Q: What does r2SCAN+rVV10 give for a P-3m1 hexagonal La<sub>2</sub>O<sub>3</sub> (01-11) film, free-standing, 6 cation layers (Miller indices referred to a 3.9 × 3.9 × 6.1 Å cell, 2×1 surface cell, 3 HF adsorbed per 55 Å² cell on each surface) (remark: not checked against measurements)?
A: The mean surface M–(μ_2-OH) distance is 2.52 Å, the avg. OH Bader charge (at the surface, bound to 2 cations) is -0.74 e, the mean surface M–(μ_2-H<sub>2</sub>O) distance is 2.78 Å and the avg. H<sub>2</sub>O Bader charge (at the surface, bound to 2 cations) is -0.01 e.

Task: estimate the r2SCAN+rVV10 result for a free-standing (011) film of 8 cation layers cut from non-polar orthorhombic (Pbcn) Hf0.5Zr0.5O2 (indexed on a 4.9 × 5.7 × 5.2 Å cell, Hf and Zr in alternate planes, with 3 H2O taken up on each face per 38 Å² cell) (remark: not checked against measurements; sensitive to the arrangement of H).
Answer: average bond length of OH bonded to 2 cations on the surface with the higher vacuum level 2.17 Å, average Bader charge of OH bonded to 2 cations on the surface with the higher vacuum level -0.70 e, mean bond length of H<sub>2</sub>O with 1 nearest-neighbour cation at the face of higher vacuum energy 2.33 Å and mean q<sub>Bader</sub> of H<sub>2</sub>O bound to 1 cation (face with higher E<sub>vac</sub>) 0.00 e